Relaxed structures from a DFT study of Sc on Si's site at the C core of the 90° Shockley partial in SiC (F-43m)

They can include metastable forms and reference structures, such as a clean host or a free molecule. Learned potentials proposed many of the starting structures, and made any amorphous part.

The defect in the dipole's cell (C288ScSi287, charge -1), relaxed in r2SCAN:
576
Lattice="15.0888 -15.1411 0.0158 16.9147 15.1411 -0.0209 0 0 12.3218" pbc="T T T"
C 15.71 -12.927 0.019
Si 17.457 -12.287 0.018
C 12.052 -10.415 0.021
C 17.394 -10.399 0.011
Si 13.833 -9.782 0.018
C 8.439 -7.867 0.016
C 13.822 -7.883 0.011
Si 15.606 -7.257 0.009
Si 10.24 -7.236 0.008
C 15.643 -5.364 0.006
Si 22.687 -4.8 0.014
Si 6.601 -4.691 0.015
Si 12.09 -4.713 0.003
C 22.72 -2.926 0.008
C 6.527 -2.801 0.01
C 12.195 -2.821 0.001
Si 2.88 -2.197 0.014
Si 14.033 -2.197 0.002
C 2.634 -0.309 0.032
C 14.293 -0.313 0.002
C 29.336 -0.345 0
Si 0.831 0.321 0.004
Si 6.055 0.361 0.02
C 16.277 2.21 -0.005
C 27.26 2.166 0.015
Si 29.038 2.821 0.01
Si 12.825 2.899 -0.002
C 18.154 4.731 -0.002
C 23.547 4.684 0.027
C 12.868 4.764 0.002
Si 25.348 5.346 0.005
Si 14.63 5.378 0
Si 19.952 5.353 0.004
C 9.339 7.238 -0.008
C 14.637 7.254 0.002
C 19.968 7.252 0.003
Si 11.104 7.85 0.012
Si 16.403 7.884 -0.004
Si 21.757 7.888 0.009
C 11.079 9.709 0.036
C 16.369 9.766 -0.008
C 21.733 9.79 0
Si 12.828 10.351 -0.004
Si 18.131 10.406 -0.007
C 18.04 12.293 -0.014
Si 14.464 12.899 -0.007
Si 24.476 -2.349 0.131
Si 10.915 0.502 0.138
Si 23.546 2.753 0.061
C 24.942 -0.546 0.488
C 26.393 -0.554 1.138
Si 8.816 0.506 1.168
C 20.031 -10.37 1.532
C 16.49 -7.886 1.548
C 21.773 -7.887 1.535
Si 18.26 -7.254 1.544
Si 23.544 -7.298 1.545
C 18.289 -5.372 1.542
C 12.967 -5.348 1.55
Si 20.063 -4.757 1.541
Si 9.368 -4.657 1.512
Si 14.772 -4.728 1.547
C 20.142 -2.874 1.535
C 14.878 -2.835 1.547
C 9.411 -2.728 1.451
Si 21.917 -2.277 1.544
Si 26.918 -2.323 1.51
Si 16.695 -2.205 1.537
Si 11.338 -2.149 1.527
C 22.154 -0.386 1.485
C 16.934 -0.319 1.523
Si 18.761 0.309 1.494
Si 30.22 0.29 1.54
C 3.262 2.227 1.539
C 13.648 2.22 1.539
C 18.96 2.197 1.524
C 8.45 2.319 1.467
Si 20.797 2.801 1.53
Si 4.982 2.902 1.52
Si 10.201 2.948 1.524
Si 15.426 2.85 1.537
C 15.496 4.736 1.539
C 20.847 4.708 1.541
C 26.233 4.703 1.532
C 10.221 4.795 1.536
Si 6.696 5.399 1.507
Si 11.99 5.383 1.541
Si 17.277 5.367 1.538
C 17.293 7.256 1.539
Si 13.748 7.877 1.544
Si 19.073 7.89 1.541
C 13.715 9.751 1.543
C 19.044 9.785 1.538
Si 15.469 10.389 1.531
Si 20.823 10.431 1.539
C 15.387 12.259 1.517
Si 17.119 12.926 1.523
C 16.935 14.818 1.505
C 13.043 -12.944 1.568
Si 14.806 -12.303 1.564
C 14.738 -10.408 1.556
Si 11.129 -9.796 1.562
Si 16.504 -9.775 1.552
C 11.13 -7.876 1.552
Si 12.93 -7.25 1.553
Si 7.545 -7.225 1.562
C 23.534 -5.456 1.55
C 7.55 -5.291 1.551
Si 25.283 -4.842 1.611
C 3.83 -2.813 1.56
Si 5.613 -2.143 1.573
C 5.344 -0.256 1.617
C 11.757 -0.298 1.589
Si 3.486 0.341 1.569
Si 13.5 0.329 1.557
C 24.384 2.104 1.647
Si 26.267 2.761 1.576
Si 22.657 5.327 1.568
C 11.989 7.244 1.551
C 22.668 7.254 1.551
C 25.23 -3.01 1.687
Si 23.924 0.219 1.832
Sc 27.468 0.23 2.845
C 9.094 -0.275 2.895
Si 8.602 -2.101 3.024
Si 21.339 0.266 3.012
Si 7.579 2.948 3.016
C 7.581 4.801 3.042
C 15.716 -12.931 3.1
Si 17.463 -12.29 3.099
C 12.065 -10.391 3.1
C 17.396 -10.404 3.091
Si 13.838 -9.772 3.096
Si 19.149 -9.763 3.083
C 8.44 -7.87 3.101
C 13.829 -7.876 3.091
C 19.131 -7.89 3.083
Si 15.61 -7.253 3.088
Si 20.895 -7.276 3.078
Si 10.236 -7.224 3.089
C 15.647 -5.363 3.085
C 20.902 -5.419 3.08
C 10.257 -5.295 3.075
Si 22.669 -4.847 3.084
Si 12.081 -4.701 3.089
Si 17.431 -4.735 3.082
Si 6.653 -4.634 3.097
C 22.673 -3.021 3.08
C 27.852 -2.857 3.079
C 12.165 -2.802 3.097
C 17.533 -2.848 3.078
C 6.649 -2.666 3.096
Si 2.871 -2.199 3.095
Si 14.024 -2.19 3.089
Si 19.324 -2.224 3.073
C 29.542 -0.412 3.065
C 2.638 -0.308 3.095
C 14.295 -0.307 3.11
C 19.541 -0.337 3.053
Si 0.833 0.314 3.084
Si 10.865 0.348 3.091
Si 16.103 0.324 3.082
C 11.016 2.238 3.059
C 16.285 2.211 3.074
C 21.657 2.155 3.092
C 27.218 2.35 3.098
C 5.824 2.352 3.072
Si 18.088 2.84 3.069
Si 29.016 2.845 3.086
Si 12.791 2.856 3.074
C 12.847 4.736 3.08
C 18.16 4.733 3.075
C 23.547 4.681 3.128
Si 25.353 5.34 3.095
Si 9.344 5.401 3.071
Si 14.619 5.365 3.078
Si 19.959 5.357 3.08
C 14.63 7.245 3.081
C 9.34 7.253 3.078
C 19.978 7.263 3.08
Si 11.11 7.854 3.095
Si 16.399 7.881 3.079
Si 21.773 7.905 3.087
C 11.093 9.707 3.117
C 16.364 9.764 3.077
C 21.764 9.83 3.079
Si 12.826 10.387 3.08
Si 18.126 10.406 3.076
C 18.033 12.293 3.071
Si 14.518 12.907 3.066
Si 6.017 0.501 3.22
Si 23.541 2.748 3.184
Si 24.359 -2.347 3.253
C 23.852 -0.513 3.72
Si 8.109 0.512 4.253
C 22.305 -0.503 4.394
C 13.043 -12.94 4.639
Si 14.807 -12.304 4.639
C 14.738 -10.407 4.636
C 20.031 -10.364 4.632
Si 11.146 -9.77 4.639
Si 16.504 -9.775 4.632
C 11.14 -7.861 4.63
C 16.49 -7.887 4.628
C 21.779 -7.881 4.618
Si 18.259 -7.256 4.623
Si 23.548 -7.282 4.633
Si 7.543 -7.225 4.643
Si 12.936 -7.244 4.629
C 18.287 -5.376 4.622
C 23.545 -5.43 4.637
C 7.549 -5.294 4.637
C 12.972 -5.347 4.625
Si 20.061 -4.767 4.619
Si 9.365 -4.659 4.627
Si 14.775 -4.728 4.624
C 20.134 -2.894 4.615
C 3.812 -2.832 4.63
C 14.884 -2.839 4.623
C 9.404 -2.73 4.622
Si 21.909 -2.328 4.602
Si 16.696 -2.204 4.618
Si 26.96 -2.247 4.638
Si 5.578 -2.144 4.633
C 16.935 -0.319 4.617
Si 13.436 0.341 4.646
Si 18.738 0.314 4.597
Si 30.209 0.293 4.598
C 3.256 2.228 4.63
C 13.636 2.222 4.618
C 18.947 2.204 4.613
C 8.44 2.322 4.551
Si 15.423 2.847 4.614
Si 20.776 2.818 4.616
Si 26.339 2.843 4.644
Si 4.979 2.909 4.624
Si 10.196 2.903 4.597
C 15.494 4.734 4.617
C 20.839 4.72 4.625
C 10.217 4.768 4.606
C 26.266 4.751 4.649
Si 22.65 5.34 4.649
Si 6.699 5.4 4.593
Si 11.985 5.373 4.622
Si 17.276 5.364 4.616
C 11.988 7.238 4.631
C 17.291 7.253 4.619
C 22.665 7.261 4.632
Si 13.747 7.875 4.619
Si 19.072 7.885 4.62
C 13.716 9.751 4.617
C 19.04 9.778 4.617
Si 15.47 10.39 4.621
Si 20.817 10.422 4.618
C 15.388 12.262 4.621
Si 17.122 12.931 4.617
C 16.947 14.823 4.627
Si 25.303 -4.821 4.674
C 25.279 -2.976 4.727
Si 11.295 -2.151 4.652
C 26.71 -0.414 4.656
C 5.17 -0.282 4.687
C 11.576 -0.267 4.694
Si 3.425 0.333 4.656
C 24.558 2.147 4.744
Si 25.004 0.256 4.956
C 7.829 -0.282 5.963
Si 21.509 0.26 6.035
Si 19.335 -2.221 6.146
Si 8.321 -2.135 6.096
C 19.627 -0.339 6.095
C 29.377 -0.342 6.148
Si 16.091 0.323 6.148
Si 27.568 0.261 6.096
C 21.687 2.159 6.133
C 5.876 2.257 6.149
Si 7.589 2.935 6.103
C 7.58 4.79 6.127
Si 9.346 5.388 6.145
Si 14.476 12.906 6.148
C 15.716 -12.925 6.185
Si 17.46 -12.285 6.181
C 12.054 -10.411 6.179
C 17.398 -10.396 6.173
Si 13.835 -9.779 6.176
Si 19.149 -9.743 6.165
C 8.438 -7.863 6.189
C 13.823 -7.881 6.171
C 19.138 -7.87 6.164
Si 15.607 -7.255 6.169
Si 20.907 -7.255 6.159
Si 10.239 -7.234 6.171
C 15.644 -5.363 6.166
C 20.928 -5.382 6.162
C 10.272 -5.321 6.155
Si 22.702 -4.785 6.176
Si 6.601 -4.691 6.177
Si 12.09 -4.712 6.165
Si 17.431 -4.735 6.162
C 22.753 -2.902 6.176
C 27.85 -2.919 6.167
C 6.527 -2.8 6.172
C 12.194 -2.82 6.162
C 17.535 -2.845 6.158
Si 2.882 -2.196 6.183
Si 14.032 -2.196 6.162
C 2.64 -0.309 6.212
C 14.292 -0.313 6.162
Si 0.839 0.321 6.19
Si 6.055 0.362 6.183
C 16.277 2.211 6.155
C 27.266 2.168 6.179
C 11.073 2.347 6.152
Si 18.08 2.842 6.151
Si 23.546 2.759 6.222
Si 29.042 2.825 6.165
Si 12.825 2.9 6.158
C 18.154 4.732 6.159
C 23.546 4.69 6.192
C 12.868 4.765 6.162
Si 14.63 5.38 6.159
Si 19.951 5.354 6.164
Si 25.347 5.351 6.177
C 9.341 7.241 6.153
C 14.637 7.257 6.16
C 19.968 7.253 6.164
Si 11.106 7.854 6.174
Si 16.404 7.885 6.161
Si 21.757 7.889 6.17
C 11.083 9.713 6.199
C 16.369 9.766 6.161
C 21.733 9.791 6.161
Si 12.83 10.36 6.161
Si 18.131 10.406 6.159
C 18.041 12.293 6.158
Si 24.526 -2.318 6.32
Si 10.915 0.502 6.299
C 25.043 -0.499 6.787
Si 8.816 0.506 7.329
C 26.58 -0.486 7.501
C 9.411 -2.728 7.613
C 22.154 -0.382 7.635
C 8.45 2.319 7.628
C 13.055 -12.935 7.722
Si 14.814 -12.297 7.722
C 14.738 -10.405 7.717
C 20.033 -10.367 7.694
Si 11.129 -9.804 7.719
Si 16.505 -9.773 7.713
C 11.129 -7.883 7.713
C 16.491 -7.885 7.708
C 21.777 -7.884 7.696
Si 12.928 -7.254 7.712
Si 18.261 -7.252 7.705
Si 23.547 -7.294 7.706
Si 7.543 -7.222 7.727
C 12.965 -5.35 7.71
C 18.29 -5.37 7.702
C 23.542 -5.448 7.712
C 7.549 -5.289 7.714
Si 20.066 -4.755 7.701
Si 9.367 -4.657 7.673
Si 14.77 -4.73 7.707
C 20.144 -2.871 7.693
C 3.831 -2.814 7.725
C 14.876 -2.836 7.707
Si 21.92 -2.272 7.702
Si 26.965 -2.323 7.712
Si 16.693 -2.205 7.696
Si 5.614 -2.143 7.736
Si 11.338 -2.149 7.688
C 11.757 -0.298 7.75
C 16.932 -0.319 7.683
Si 3.492 0.343 7.738
Si 13.5 0.329 7.718
Si 18.758 0.31 7.652
Si 30.179 0.308 7.689
C 3.265 2.229 7.703
C 13.648 2.22 7.699
C 18.958 2.198 7.685
Si 26.269 2.731 7.716
Si 20.794 2.803 7.689
Si 4.985 2.904 7.682
Si 10.202 2.947 7.684
Si 15.426 2.85 7.698
C 15.496 4.736 7.699
C 20.845 4.709 7.702
C 26.239 4.676 7.708
C 10.221 4.795 7.697
Si 22.653 5.331 7.729
Si 6.698 5.401 7.668
Si 11.991 5.381 7.701
Si 17.277 5.366 7.699
C 11.99 7.242 7.711
C 17.293 7.255 7.701
C 22.666 7.257 7.713
Si 13.749 7.874 7.703
Si 19.073 7.889 7.702
C 13.716 9.747 7.705
C 19.045 9.784 7.701
Si 15.465 10.394 7.699
Si 20.824 10.43 7.701
C 15.375 12.277 7.693
Si 17.113 12.929 7.693
C 16.898 14.819 7.695
Si 25.294 -4.84 7.776
C 5.347 -0.256 7.782
C 24.377 2.112 7.815
C 25.264 -3.001 7.863
Si 23.901 0.233 8.023
C 9.095 -0.275 9.056
Si 27.391 0.267 9.115
Si 19.149 -9.762 9.244
C 19.131 -7.89 9.243
Si 15.606 -7.258 9.248
Si 20.894 -7.276 9.238
C 15.643 -5.367 9.245
C 20.9 -5.42 9.241
C 10.257 -5.299 9.236
Si 22.668 -4.849 9.244
Si 12.08 -4.703 9.25
Si 17.429 -4.737 9.241
C 22.669 -3.025 9.237
C 17.529 -2.849 9.237
Si 19.32 -2.226 9.23
Si 8.602 -2.101 9.185
C 19.538 -0.337 9.211
C 29.278 -0.337 9.188
Si 0.822 0.32 9.246
Si 16.103 0.323 9.243
Si 21.332 0.266 9.169
C 11.016 2.238 9.22
C 16.284 2.211 9.235
C 27.241 2.169 9.232
C 5.826 2.352 9.233
Si 18.087 2.839 9.23
Si 29.03 2.816 9.233
Si 7.58 2.947 9.177
Si 12.791 2.855 9.234
C 12.847 4.734 9.24
C 18.159 4.732 9.237
C 7.581 4.801 9.203
Si 9.344 5.399 9.232
Si 14.62 5.362 9.239
Si 19.957 5.356 9.242
C 9.339 7.25 9.238
C 14.631 7.241 9.241
C 19.978 7.262 9.242
Si 16.398 7.88 9.24
Si 21.772 7.906 9.248
C 16.363 9.767 9.239
C 21.765 9.83 9.241
Si 12.827 10.358 9.249
Si 18.126 10.405 9.238
C 18.03 12.293 9.233
Si 14.463 12.916 9.222
C 15.717 -12.928 9.262
Si 17.465 -12.288 9.261
C 12.049 -10.421 9.258
C 17.395 -10.403 9.252
Si 13.832 -9.784 9.255
C 8.44 -7.877 9.262
C 13.822 -7.887 9.251
Si 10.235 -7.23 9.25
Si 6.653 -4.632 9.259
C 27.846 -2.906 9.259
C 12.164 -2.804 9.258
C 6.65 -2.666 9.258
Si 2.87 -2.199 9.257
Si 14.023 -2.191 9.25
C 2.629 -0.308 9.259
C 14.295 -0.307 9.271
Si 10.866 0.348 9.252
C 21.653 2.155 9.252
Si 23.53 2.76 9.341
C 23.542 4.686 9.29
Si 25.35 5.331 9.253
Si 11.109 7.845 9.257
C 11.091 9.694 9.281
Si 24.352 -2.35 9.405
Si 6.022 0.502 9.381
C 23.819 -0.517 9.845
Si 8.111 0.512 10.414
C 22.292 -0.511 10.552
C 26.71 -0.379 10.677
C 8.441 2.322 10.712
C 13.036 -12.941 10.798
Si 14.805 -12.305 10.8
C 14.732 -10.411 10.797
C 20.03 -10.365 10.793
Si 11.147 -9.784 10.8
Si 16.501 -9.778 10.793
C 11.138 -7.872 10.79
C 16.486 -7.89 10.789
C 21.776 -7.884 10.779
Si 18.256 -7.258 10.783
Si 23.546 -7.287 10.793
Si 7.542 -7.225 10.8
Si 12.933 -7.25 10.79
C 12.97 -5.351 10.785
C 18.282 -5.379 10.782
C 23.54 -5.435 10.797
C 7.549 -5.294 10.797
Si 20.055 -4.772 10.778
Si 25.298 -4.831 10.832
Si 9.364 -4.66 10.787
Si 14.773 -4.731 10.785
C 20.124 -2.898 10.772
C 3.814 -2.833 10.789
C 14.883 -2.841 10.784
C 9.404 -2.731 10.783
Si 21.895 -2.338 10.758
Si 26.952 -2.271 10.786
Si 11.295 -2.152 10.813
Si 16.696 -2.206 10.779
Si 5.579 -2.144 10.793
C 5.173 -0.282 10.845
C 16.935 -0.32 10.778
Si 3.429 0.334 10.812
Si 13.436 0.34 10.807
Si 18.739 0.312 10.759
Si 30.139 0.304 10.757
C 3.257 2.228 10.79
C 13.636 2.221 10.779
C 18.946 2.202 10.774
Si 15.423 2.846 10.775
Si 20.775 2.816 10.778
Si 26.333 2.806 10.805
Si 4.979 2.909 10.785
Si 10.196 2.902 10.758
C 15.493 4.733 10.779
C 20.838 4.719 10.787
C 26.274 4.716 10.788
C 10.217 4.766 10.767
Si 22.647 5.341 10.811
Si 6.699 5.398 10.754
Si 11.985 5.37 10.783
Si 17.276 5.362 10.777
C 11.988 7.233 10.793
C 17.292 7.251 10.779
C 22.664 7.261 10.793
Si 13.749 7.865 10.782
Si 19.072 7.884 10.781
C 13.718 9.735 10.781
C 19.041 9.777 10.776
Si 15.463 10.395 10.777
Si 20.818 10.421 10.778
C 15.37 12.284 10.768
Si 17.11 12.929 10.771
C 16.887 14.822 10.759
C 25.268 -2.983 10.88
C 11.576 -0.268 10.855
C 24.548 2.139 10.89
Si 24.948 0.244 11.061
C 7.83 -0.282 12.124
Si 21.51 0.254 12.203
Si 27.511 0.258 12.224
Si 19.146 -9.746 12.326
C 19.133 -7.874 12.324
Si 20.902 -7.261 12.32
C 20.917 -5.392 12.322
C 10.272 -5.322 12.315
Si 17.43 -4.736 12.323
C 27.844 -2.932 12.315
C 17.534 -2.847 12.319
Si 19.333 -2.224 12.308
Si 8.321 -2.136 12.257
C 19.628 -0.342 12.257
Si 16.092 0.322 12.31
C 21.688 2.154 12.293
C 5.876 2.256 12.309
C 11.073 2.347 12.314
Si 18.08 2.841 12.313
Si 7.589 2.934 12.264
C 7.579 4.788 12.288
Si 9.345 5.386 12.306
